Computed values

[DFT-LDA] dilithium hexafluorozirconate (P-31m), (10-10) surface, film thickness 17.2 Å: E_vac − E_VBM = 8.9 eV
[DFT (PBE)] lanthanum yttriate (C2/m), (010) surface, film thickness 5.7 Å: E_vac − E_VBM = 3.7 eV